Task: estimate the PBEsol result for RhCo4 (R-3m).
Answer: elastic stiffness coefficient c13 128.2 GPa, elastic stiffness coefficient c33 452.0 GPa, elastic stiffness coefficient c44 101.0 GPa, maximum local spin moment 1.772 μ_B, ν_VRH 0.287 and longitudinal wave speed cL in a polycrystal 6.303 km/s

Task: estimate the PBEsol result for Pb2SrS3 (#164).
Answer: elastic stiffness coefficient c13 44.70 GPa, elastic stiffness coefficient c33 86.63 GPa, elastic stiffness coefficient c44 47.51 GPa, ν_VRH 0.266, longitudinal wave speed cL in a polycrystal 3.990 km/s and transverse elastic wave velocity in the polycrystal 2.252 km/s

Task: estimate the PBEsol result for CaLuS2 (P4/mmm).
Answer: elastic stiffness coefficient c13 20.01 GPa, elastic stiffness coefficient c33 218.5 GPa, elastic stiffness coefficient c44 40.62 GPa, isotropically averaged Drude plasma energy 5.238 eV, ab-plane unscreened plasma frequency 5.306 eV and Drude ħω_p (c-axis component) 5.098 eV

Task: estimate the BEEF-vdW result for ScAlWO6 (#163).
Answer: elastic stiffness coefficient c13 99.14 GPa, elastic stiffness coefficient c33 216.1 GPa, elastic stiffness coefficient c44 82.32 GPa, ν_VRH 0.276, longitudinal wave speed cL in a polycrystal 6.966 km/s and transverse elastic wave velocity in the polycrystal 3.876 km/s

Q: What does PBEsol give for Ga5NAs4 (I-4)?
A: The elastic stiffness coefficient c13 is 61.21 GPa, the elastic stiffness coefficient c33 is 128.0 GPa, the elastic stiffness coefficient c44 is 63.34 GPa, the ν_VRH is 0.253, the empirically estimated Vickers hardness is 7.413 GPa and the longitudinal wave speed cL in a polycrystal is 5.169 km/s.

Q: What does PBEsol give for zinc silicon nitride (#166)?
A: The elastic stiffness coefficient c13 is 103.1 GPa, the elastic stiffness coefficient c33 is 502.2 GPa, the elastic stiffness coefficient c44 is 64.93 GPa, the ν_VRH is 0.285, the longitudinal wave speed cL in a polycrystal is 8.442 km/s and the transverse elastic wave velocity in the polycrystal is 4.628 km/s.

Task: estimate the PBEsol result for MgSc2GeO6 (R-3).
Answer: elastic stiffness coefficient c13 61.08 GPa, elastic stiffness coefficient c33 225.9 GPa, elastic stiffness coefficient c44 71.02 GPa, ν_VRH 0.257, longitudinal wave speed cL in a polycrystal 7.576 km/s and transverse elastic wave velocity in the polycrystal 4.332 km/s

Task: estimate the PBEsol result for K2AlH5 (P4/mmm).
Answer: elastic stiffness coefficient c13 11.18 GPa, elastic stiffness coefficient c33 67.07 GPa, elastic stiffness coefficient c44 16.79 GPa, ν_VRH 0.206, longitudinal wave speed cL in a polycrystal 5.304 km/s and transverse elastic wave velocity in the polycrystal 3.228 km/s

Task: estimate the HSE06 result for W2CuNi (#123).
Answer: elastic stiffness coefficient c13 211.1 GPa, elastic stiffness coefficient c33 326.1 GPa, elastic stiffness coefficient c44 145.2 GPa and ν_VRH 0.359

Q: What does PBEsol give for YScZr (#107)?
A: The elastic stiffness coefficient c13 is 47.52 GPa, the elastic stiffness coefficient c33 is 81.27 GPa, the elastic stiffness coefficient c44 is 40.75 GPa, the isotropically averaged Drude plasma energy is 3.433 eV, the ab-plane unscreened plasma frequency is 3.700 eV and the Drude ħω_p (c-axis component) is 2.823 eV.

Task: estimate the HSE06 result for ZrAgAl2 (#123).
Answer: elastic stiffness coefficient c13 77.77 GPa, elastic stiffness coefficient c33 165.2 GPa, elastic stiffness coefficient c44 78.17 GPa, ν_VRH 0.257, longitudinal wave speed cL in a polycrystal 5.732 km/s and transverse elastic wave velocity in the polycrystal 3.277 km/s

Task: estimate the rVV10 result for Zr2Sn3S4Se6 (#156).
Answer: elastic stiffness coefficient c13 15.30 GPa, elastic stiffness coefficient c33 36.49 GPa, elastic stiffness coefficient c44 8.80 GPa and ν_VRH 0.268

Q: What does PBEsol give for RuNiCu (#107)?
A: The elastic stiffness coefficient c13 is 193.3 GPa, the elastic stiffness coefficient c33 is 274.9 GPa, the elastic stiffness coefficient c44 is 138.2 GPa, the isotropically averaged Drude plasma energy is 5.524 eV, the ab-plane unscreened plasma frequency is 5.905 eV and the Drude ħω_p (c-axis component) is 4.669 eV.

Task: estimate the HISS result for VNi (#123).
Answer: elastic stiffness coefficient c13 146.8 GPa, elastic stiffness coefficient c33 422.7 GPa, elastic stiffness coefficient c44 130.2 GPa, ν_VRH 0.320, longitudinal wave speed cL in a polycrystal 6.761 km/s and transverse elastic wave velocity in the polycrystal 3.477 km/s

Task: estimate the PBEsol result for Sr4BaS5 (#139).
Answer: elastic stiffness coefficient c13 18.36 GPa, elastic stiffness coefficient c33 117.6 GPa, elastic stiffness coefficient c44 23.82 GPa, ν_VRH 0.242, longitudinal wave speed cL in a polycrystal 4.923 km/s and transverse elastic wave velocity in the polycrystal 2.871 km/s

Q: What does PBEsol give for Cs2PbSe2O8 (R-3m)?
A: The elastic stiffness coefficient c13 is 19.85 GPa, the elastic stiffness coefficient c33 is 47.78 GPa, the elastic stiffness coefficient c44 is 17.46 GPa, the ν_VRH is 0.317, the longitudinal wave speed cL in a polycrystal is 3.061 km/s and the transverse elastic wave velocity in the polycrystal is 1.586 km/s.